DFT results

[r2SCAN] amorphous In-Ga-Zn-O (In:Ga:Zn = 3:1:2), O atom (neighbours Zn at 1.88 Å (which has 4 O), Zn at 1.91 Å (4 O), In at 2.14 Å (6 O)), defect-free, melt-quenched sample 2 (remark: not checked against measurements; a learned potential made the glass): initial-state contribution to the O 1s binding energy shift from the average over O atoms in the defect-free film = -0.16 eV
[r2SCAN] am-InGaZnO₄, O atom (neighbours Ga at 1.97 Å (which has 4 O), Zn at 2.03 Å (5 O), In at 2.09 Å (5 O), In at 2.33 Å (4 O); 2.39 Å from the defect) at an O vacancy (charge 0; the missing O was bonded to 1 In, 2 Ga and 1 Zn; nearest metals In at 1.6 Å, Zn at 2.0 Å, Ga at 2.3 Å, Ga at 2.5 Å and Ga at 2.8 Å) (remark: not checked against measurements; a learned potential made the glass; with the core hole its sign may differ): initial-state contribution to the O 1s binding energy shift from the average over O atoms in the defect-free film = 0.10 eV, initial-state chemical shift of the O 1s XPS binding energy from the same atom's defect-free value = 0.74 eV
[r2SCAN] amorphous In-Ga oxide (In:Ga = 1:1), O atom (of a hydroxyl; neighbours In at 2.11 Å (which has 5 O), In at 2.12 Å (6 O); H at 0.989 Å; 0.99 Å from the defect) at interstitial H (charge -1; as a hydroxyl; nearest metals Ga at 2.6 Å, In at 2.6 Å, In at 2.6 Å, In at 2.7 Å and In at 3.2 Å) (remark: not checked against measurements; a learned potential made the glass; it may ionize in a larger cell; metals trap two of the electrons, and in HSE06 such forms are almost never as stable as charge +1; without the cell's charged background, about 0.2 eV higher per unit of positive charge; with the core hole its sign may differ): initial-state contribution to the O 1s binding energy shift from the average over O atoms in the defect-free film = -0.08 eV, initial-state chemical shift of the O 1s XPS binding energy from the same atom's defect-free value = 0.21 eV
[r2SCAN] amorphous In-Ga-Zn oxide (In:Ga:Zn = 4:1:1), O atom (bonded to 3 In; 2.73 Å from the defect) at an O vacancy holding two H (charge 0; as two H on metals; the missing O was bonded to 4 In; nearest metals In at 2.2 Å, In at 2.2 Å, In at 2.2 Å, In at 2.3 Å and In at 3.7 Å) (remark: not checked against measurements; a learned potential made the glass; includes a lasting rearrangement of the glass; with the core hole its sign may differ): initial-state contribution to the O 1s binding energy shift from the average over O atoms in the defect-free film = -0.33 eV, initial-state chemical shift of the O 1s XPS binding energy from the same atom's defect-free value = -0.12 eV
[r2SCAN] amorphous In-Zn mixed oxide with a molar In-to-Zn ratio of 1:2, O atom (bonded to 2 In and 2 Zn; 3.36 Å from the defect) at an O vacancy holding two H (charge +2; as one H on metal and a hydroxyl; the missing O was bonded to 2 In and 2 Zn; nearest metals Zn at 2.0 Å, In at 2.1 Å, In at 2.6 Å, Zn at 3.0 Å and Zn at 3.0 Å) (remark: not checked against measurements; a learned potential made the glass; without the cell's charged background, about 0.2 eV higher per unit of positive charge; with the core hole its sign may differ): initial-state contribution to the O 1s binding energy shift from the average over O atoms in the defect-free film = 0.49 eV, initial-state chemical shift of the O 1s XPS binding energy from the same atom's defect-free value = 0.36 eV
[r2SCAN] amorphous In2O3, O atom (bonded to 3 In; 3.23 Å from the defect) at an O vacancy (charge 0; the missing O was bonded to 4 In; nearest metals In at 1.6 Å, In at 1.8 Å, In at 2.4 Å, In at 2.5 Å and In at 3.7 Å) (remark: not checked against measurements; a learned potential made the glass; with the core hole its sign may differ): initial-state contribution to the O 1s binding energy shift from the average over O atoms in the defect-free film = -0.31 eV, initial-state chemical shift of the O 1s XPS binding energy from the same atom's defect-free value = -0.05 eV
[r2SCAN] amorphous In-Ga-Zn-O (In:Ga:Zn = 4:2:3), O atom (bonded to 2 In and 2 Zn; 2.95 Å from the defect) at an O vacancy (charge 0; the missing O was bonded to 3 In and 1 Zn; nearest metals In at 1.7 Å, In at 2.1 Å, Zn at 2.4 Å, In at 2.7 Å and Zn at 3.1 Å) (remark: not checked against measurements; a learned potential made the glass; it may ionize in a larger cell; with the core hole its sign may differ): initial-state contribution to the O 1s binding energy shift from the average over O atoms in the defect-free film = -0.12 eV, initial-state chemical shift of the O 1s XPS binding energy from the same atom's defect-free value = 0.14 eV
[r2SCAN] amorphous In-Ga-Zn-O (In:Ga:Zn = 2:1:1), O atom (bonded to 2 In and 1 Zn; 3.16 Å from the defect) at an O vacancy (charge 0; the missing O was bonded to 4 In; nearest metals In at 1.7 Å, In at 1.9 Å, In at 2.4 Å, In at 2.7 Å and In at 3.6 Å) (remark: not checked against measurements; a learned potential made the glass; with the core hole its sign may differ): initial-state contribution to the O 1s binding energy shift from the average over O atoms in the defect-free film = -0.45 eV, initial-state chemical shift of the O 1s XPS binding energy from the same atom's defect-free value = -0.17 eV